Calculated properties

When Zr at the Σ3 symmetric tilt boundary with (111) boundary plane and [1-10] tilt axis in fcc Al (A = 0.83 nm² per solute) is calculated with DFT-r2SCAN (remark: this method missed its lab check; may depend on the cell's size), the impurity segregation energy from substitutional solution in bulk aluminum, energetically most favourable site (negative if bound) is -0.10 eV.

We ran RPBE//rev-vdW-DF2 on the reaction Ru(Cp)* → Ru* + (Cp)* on Al/Ru-terminated RuAl(110) (remark: this method puts whole depositions too far uphill) and found that its energy of reaction with all species adsorbed separately is 1.33 eV.

When a Br atom (no bond to the surface; accepting 2 H bonds from O) of reacted HBr (split into Br (with no bond to the surface) and H (on O)) on OH/H-terminated Ge(100)-(2×1) (one of each per dimer, all OH on the same side of the dimer row) (adsorbate coverage of 0.78 per nm²) is calculated with HSE06 ΔSCF on r2SCAN+rVV10 geometries (remark: its lab check passed, but had no case like this; other products may be lower), the Br 3d5/2 binding energy (referenced to the vacuum level of the adsorbate-free surface, calibrated to one measured line) is 72.39 eV.

When the band of the bend of CH bonded to two O (the lower in wavenumber of 2 such; one mode per cell) at the reacting site after the step O-HfCl3* + HCOOH → O-HfCl2(O2CH)* + HCl (earlier: HfCl4 binds at O-H and loses Cl as HCl) on hydroxylated α-cristobalite SiO2(101) (single silanols, 4.9 OH/nm²) (1.6 nm² surface cell) is calculated with DFT-PBEsol (remark: not checked against measurements; another conformer than in r2SCAN+rVV10; the product may have lower forms), the out-of-plane IR intensity per cell is 6.3 km/mol.

We ran DFT-HSE06 on the Cl-for-O substitution in amorphous In-Zn oxide with 2 In to every 1 Zn (O site, originally CN = 4 with r(O–Zn) = 1.96, 2.04 Å and r(O–In) = 2.13, 2.20 Å, E_C − E_F = 0, w.r.t. ½Cl2 and ½O2) (remark: a learned potential made the glass; not checked against measurements; one site in one model) and found that its charged-state formation energy (q = +1) is 1.32 eV.

We ran DFT-HSE06 on Ge on Ga's site next to N on O's site in β-Ga2O3 in C2/m (in its lowest form at each charge) (remark: the pair may not be bound; its two charges lie on unlike sites or axes; not checked against measurements) and found that its double donor level (+2/+1) above E_v is 1.08 eV, its rate of change with pressure of E_T − E_V for the (+2/+1) level is -4 meV/GPa and its pressure dependence of the (+2/+1) level depth below E_C, d(E_C − E_T)/dP is 50 meV/GPa.

We ran r2SCAN ΔSCF on a Sc substitutional on B (Sc_B) in c-BAs (charge 0, atom: As with 4 B at 2.07 to 2.11 Å and 1 Sc at 3.10 Å, 3.1 Å from the defect) (remark: such values missed their lab check; one k-point can split like atoms by about 0.3 eV) and found that its As 3d core-electron binding energy shift (ΔCEBE) relative to the pristine lattice is 0.27 eV, its As 3d BE shift due to initial-state effects, relative to the perfect lattice is 0.34 eV and its final-state contribution to the As 3d core-level shift relative to the perfect crystal is -0.07 eV.

We ran HISS on amorphous indium gallium zinc oxide (In:Ga:Zn = 4:2:3 in atomic ratio) with interstitial oxygen (where, in charge state 0, a peroxide bond joins an O lying 1.91 Å from Zn and 2.18 Å from In to an O lying 2.22, 2.28 and 2.31 Å from three In atoms) (remark: a learned potential made the glass; not checked against measurements, and a related check on crystals missed; a single hole may be bound too weakly; one site in one model; a lower form of another sort isn't counted) and found that its effective correlation energy U is -0.75 eV.

We ran LAK on r2SCAN geometries on an O atom (bonded to 4 Zn at 1.90 to 1.98 Å) in gallium zinc oxide (amorphous, 1 Ga per 2 Zn) (pristine structure from quench run 7) (remark: such values missed their lab check; a learned potential made the glass) and found that its C_Q (e²qQ/h) of ¹⁷O is 1.83 MHz.

When C_1 on monolayer MoTe2 is calculated with r2SCAN+rVV10, the distance to the closest Te atom at the transition state for the easiest surface hop is 2.18 Å, the height h at the TS of the most favorable hop, above the top atom of the clean surface is 1.56 Å, the atoms-in-molecules (AIM) charge at the saddle point of the minimum-barrier hop is -0.49 e and the magnitude of the Hirshfeld atomic spin population N↑ − N↓ of the adatom at the easiest hop's saddle point is 1.22 Bohr magnetons.

When a Ga atom (bonded to 6 O at 1.95 to 2.22 Å) in indium gallium oxide (amorphous, 1 In per 2 Ga) (pristine structure from quench run 7) is calculated with LAK on r2SCAN geometries (remark: such values missed their lab check; a learned potential made the glass), the C_Q (e²qQ/h) of ⁷¹Ga is 11.7 MHz.

When an In atom (bonded to 6 O at 2.15 to 2.30 Å) in amorphous In-Zn oxide (In:Zn = 1:5) (defect-free, quenched sample 6) is calculated with LAK on r2SCAN geometries (remark: such values missed their lab check, which had only other elements; a learned potential made the glass), the quadrupole coupling constant C_Q of ¹¹⁵In is 137 MHz.

When an O atom (bonded to 4 In; 3.18 Å from the defect) at an O vacancy with one H 2.8 Å away (charge -1; as H on metal; the missing O was bonded to 3 In; the metals nearest to the vacant site are In at 1.6 Å, In at 1.8 Å, In at 2.3 Å, In at 3.2 Å and Ga at 3.6 Å) in amorphous In-Ga-Zn oxide (In:Ga:Zn = 3:1:1) is calculated with DFT-r2SCAN (remark: not checked against measurements; a learned potential made the glass; it may ionize in a larger cell; metals trap two of the electrons, and in HSE06 such forms are almost never as stable as charge +1; without the cell's charged background, about 0.2 eV higher per unit of positive charge; with the core hole its sign may differ), the O 1s binding energy shift in the initial-state approximation, relative to the O mean in the pristine film is -0.16 eV and the O 1s BE shift (initial state only, same atom, defective minus pristine) is -0.07 eV.

When the gas-phase protolysis SiH3OCH3 + H2 → SiH4 + CH3OH is calculated with PBE0-D3(BJ)//ωB97X-D3(BJ) (remark: the same calculation in ωB97M-V missed its lab check on activation energies), the activation enthalpy at 298 K relative to the separated reactants on the singlet surface is 196.0 kJ mol⁻¹.

When (Ca, Mo)-codoped t-ZrO2 (P42/nmc) with dopants on 6.25% and 6.25% of cation sites, respectively (zero stress, one Zr28Ca2Mo2O64 special quasirandom structure (SQS)) is calculated with HSE06 on r2SCAN+rVV10 geometries (remark: not checked against measurements), the theoretical E_g (counting any defect levels) is 3.55 eV.

We ran r2SCAN+rVV10 with PBEsol's Born charges and ε∞ on a perovskite (BaTiO3)_8 cell with Mg occupying 1 and Nb occupying 2 of the Ti positions (T = 0 K, single domain, strain fixed at the zero-stress geometry, most favorable configuration found, SG Cm, pseudocubic a ≤ b ≤ c) (remark: this method missed its lab check; the cell is polar, so this may be a frozen ferroelectric's response) and found that its secant permittivity along a between ±1 MV/cm is 98.4, its dielectric polarisation induced along a by a 1 MV cm⁻¹ field in the lower-permittivity sense is 6.17 μC/cm2, its energy stored per unit volume at 1 MV/cm along a, in the less easily polarised sense is 2.69 J/cm³, its induced polarization P_ind (1 MV/cm, E ∥ a, softer sense) is 11.08 μC/cm2 and its energy storage density (ESD) at 1 MV/cm in the softer of the ±a directions is 4.88 J/cm³.

When an F atom (bonded to Cl; one of 2 alike) of intact adsorbed ClF3 on amorphous Al2O3 surface at a coverage of 7.2 OH per nm² (adsorbate coverage of 0.90 per nm²) is calculated with HSE06 ΔSCF on r2SCAN+rVV10 geometries (remark: not checked against measurements; one small patch, and a learned potential made the glass; the surface is metastable, as it has a lower form; at best metastable, as a reacted form is lower; less sure, as electrons probably drifted into a level that the hole pulls down), the core-level F 1s binding-energy shift relative to F bonded to Cl in gaseous ClF3, a mean over 2 such atoms is -2.65 eV.

We ran DFT-r2SCAN on an In atom (with a share of the trapped electrons; neighbours O at 2.12, 2.15, 2.18, 2.22 and 2.61 Å; nearest metal Ga at 2.61 Å; 3.73 Å from the defect) at interstitial H (charge -1; as a hydroxyl; nearest metals Ga at 2.3 Å, In at 2.4 Å, Ga at 2.6 Å, In at 2.6 Å and In at 3.4 Å) in indium gallium oxide (amorphous, 3 In per 1 Ga) (remark: not checked against measurements; a learned potential made the glass; it may ionize in a larger cell; metals trap two of the electrons, and in HSE06 such forms are almost never as stable as charge +1; without the cell's charged background, about 0.2 eV higher per unit of positive charge; with the core hole its sign may differ) and found that its In 1s binding energy shift in the initial-state approximation, relative to the In mean in the pristine film is -0.15 eV and its In 1s BE shift (initial state only, same atom, defective minus pristine) is -0.12 eV.

When the etch step (*N)(*O)2Si(OH) + H2O(g) → (*N)(*O)Si(OH)2 + *OH (H2O breaking the Si-O back bond) on a-Si2N2O with coverages of 1.7 nm⁻² for NH2, 3.4 nm⁻² for OH and 3.4 nm⁻² for NH (Si site with initial Si-O bond lengths of 1.62, 1.63 and 1.63 Å and Si-N of 1.71 Å, cleavage of the 1.63 Å bond, 1.18 nm² surface cell) is calculated with r2SCAN+rVV10 (remark: one patch of a glass that a learned potential made; one site of one small amorphous model; the surface is metastable, as it has a lower form), the vacuum-aligned HOMO level of the starting slab is -5.75 eV and the position of the slab's lowest empty level prior to reaction, with the vacuum level set to zero is -1.30 eV.

We ran TASK on N on Si's site near the interface of pseudomorphic Si0.75Ge0.25 on Si(001) (7.9 Å from interface 1 on the Si0.75Ge0.25 side) (remark: one site in one model; shallow levels aren't counted) and found that its lowest-energy charge state with the Fermi level at the Si0.75Ge0.25 valence band edge is 0.00 e and its charge state with the lowest formation energy for E_F at the CBM of Si0.75Ge0.25 is -1 e.

We ran DFT-HSE06 on interstitial O near the SiO2/Si0.5Ge0.5(001) interface, with the Si0.5Ge0.5 strained to Si (3.7 Å into the amorphous SiO2 from interface 2, bonded to 1 O + 1 Si at charge 0, bonded to 2 Si at charge -2, Fermi level at the VBM of Si0.5Ge0.5, against O2 molecules) (remark: one site in one model; not converged with the cell's size; its depth differs with its charge; not checked against measurements) and found that its ΔH_f (q = -2) is 0.71 eV.

When the gas-phase ligand exchange MoH2(EtCp)2 + Zn(C2H5)2 → MoH(C2H5)(EtCp)2 + ZnH(C2H5) is calculated with r2SCAN-D4//ωB97X-D3(BJ) (remark: not checked against measurements), the activation enthalpy at 298 K relative to the separated reactants on the singlet surface is 164.0 kJ mol⁻¹.

We ran LAK on r2SCAN geometries on a Ga atom (neighbours O at 1.86, 1.92, 1.92, 1.94 and 2.03 Å; nearest metal Ga at 2.83 Å; 7.41 Å from the defect) at an O vacancy (charge +1; the missing O was bonded to 4 Ga; nearest metals Ga at 1.8 Å, Ga at 2.0 Å, Ga at 2.2 Å, Ga at 2.4 Å and Ga at 3.0 Å) in gallium zinc oxide (amorphous, 5 Ga per 1 Zn) (remark: not checked against measurements; a learned potential made the glass; the isotropic part lacks core polarization; this form is never the stable one in HSE06) and found that its ⁶⁹Ga Fermi-contact hyperfine constant is 62.6 MHz, its smallest-magnitude principal value of the ⁶⁹Ga hyperfine tensor is 60.5 MHz, its intermediate-magnitude principal value of the ⁶⁹Ga hyperfine tensor is 60.9 MHz and its gallium-69 principal hyperfine parameter A of largest magnitude is 66.5 MHz.

When CuAl2 in I4/mcm, #140 (C16 crystal, shear plane (011), shear direction [11-1], cell otherwise free to relax) is calculated with DFT-r2SCAN, the strain energy at 14% shear strain is 36.1 meV per atom, the strain energy at 17.5% shear strain is 57.8 meV per atom, the strain energy at 21% shear strain is 82.5 meV per atom, the strain energy at 22.6% shear strain is 94.4 meV per atom, the strain energy at 24.5% shear strain is 108.3 meV per atom and the strain energy at 28% shear strain is 131.7 meV per atom.

When diamond (Fd-3m) with Ge on 1.56% of the C sites (2.8×10²¹ cm⁻³) (periodic array of neutral dopants, at the undoped r2SCAN lattice, no spin-orbit coupling) is calculated with DFT-r2SCAN (remark: not checked against measurements), the dopant-induced VB edge shift (host-core reference) is 0.208 eV, the unfolded spectral weight of the valence band maximum is 89 %, the Ge contribution to the valence band maximum is 5.8 %, the CBM energy of the doped crystal relative to the pristine CBM, after alignment at the host cores is -0.019 eV, the CBM spectral weight is 96 % and the atom-projected weight of Ge at the conduction band edge E_C is 3.6 %.

We ran DFT-r2SCAN on vacancy-mediated Zr diffusion in RhAl in Pm-3m, #221 (replacing aluminum, with an aluminum-site vacancy as its partner) and found that its Bader charge on Zr in the most stable configuration is 1.69 e, its magnetic moment of Zr in the lowest-energy state is 0 Bohr magnetons, its relaxation volume in the lowest-energy state is 3.4 Å³, its nearest zirconium-rhodium separation in the lowest-energy state is 2.63 Å and its nearest zirconium-aluminum separation in the lowest-energy state is 3.00 Å.

When an O atom (bonded to 3 Ga; 2.21 Å from the defect) at an O vacancy holding one H (charge +1; as H on metal; the missing O was bonded to 2 Ga and 1 Zn; nearest metals Ga at 1.5 Å, Ga at 2.1 Å, Zn at 2.3 Å, Ga at 3.3 Å and Ga at 3.4 Å) in gallium zinc oxide (amorphous, 1 Ga per 1 Zn) is calculated with DFT-r2SCAN (remark: not checked against measurements; a learned potential made the glass; without the cell's charged background, about 0.2 eV higher per unit of positive charge; with the core hole its sign may differ), the O 1s binding energy shift in the initial-state approximation, relative to the O mean in the pristine film is 0.70 eV and the O 1s BE shift (initial state only, same atom, defective minus pristine) is 0.42 eV.

We ran r2SCAN+rVV10 on PbZrO3 perovskite (R3c symmetry, under stress-free conditions) (remark: not checked against measurements) and found that its shortest pseudocubic lattice constant is 4.152 Å, its middle pseudocubic lattice constant is 4.152 Å, its longest pseudocubic lattice constant is 4.153 Å, its volume per formula unit is 71.61 Å³ and its max. displacement from ideal site is 0.51 Å.

When a C atom (in C2F3; bonded to 2 F and C, and to Si of the surface) of reacted hexafluorobutadiene (split into C2F3 (on N and Si), C2F2 (on N and Si) and F (on Si)) on clean β-Si3N4(0001) surface (adsorbate coverage of 0.67 per nm²) is calculated with r2SCAN ΔSCF on r2SCAN+rVV10 geometries (remark: its lab check passed, but had no case like this; the surface is metastable, as it has a lower form; other products may be lower; less sure, as electrons probably drifted into a level that the hole pulls down), the C 1s binding energy (referenced to the vacuum level of the adsorbate-free surface, calibrated to one measured line) is 294.54 eV.

We ran rev-vdW-DF2 on the reaction Ni(iPr-amd)* → Ni(CH3CH(CH3)NC(CH3)NC(CH3)CH3)* + H* on Al-terminated NiAl(100) (iPr-amd: N,N'-diisopropylacetamidinate) (remark: this method puts whole depositions too far uphill) and found that its energy of reaction with all species adsorbed separately is -0.19 eV.

We ran DFT-HSE06 on Zn on Ga's site next to a vacancy of P in zinc-blende GaP in F-43m (charge +1, spin 1/2, about C3v symmetry, nucleus: Ga with 4 P at 2.36 to 2.39 Å, 3.68 Å from the atom with the most spin, mean of 6 alike) (remark: this charge is never the stable one; the isotropic part lacks core polarization) and found that its ⁶⁹Ga isotropic hyperfine coupling is 31.2 MHz and its ⁶⁹Ga anisotropic hyperfine parameter b (A∥ = a + 2b) is 1.74 MHz.

We ran rev-vdW-DF2//r2SCAN+rVV10 on the removal of one surface atom as ZrF4(g) on originally bare ZrN(100) in which 9.5 N per nm² were replaced by 3 F apiece (0.84 nm² supercell) (remark: not checked against measurements; a rebuilt layer, which a real surface needn't reach; an upper bound; its electronic state is in doubt) and found that its minimum removal energy over the sites sampled, any ligands coming from the surface is 2.13 eV.